Crystal & Space group & System & Theory & Lattice constant a [Å] & Lattice constant c [Å] & Mean distance from the doped site to its 13 nearest neighbours [Å] & Change in volume per atom [%] \\
\hline
Ru4GeSi3 & R3 & Mn substituting for Ru (next to 1 Ge, 6 Ru and 6 Si), 25% Mn & GGA-PBE & 6.668 & 8.265 & 2.695 & -2.741 \\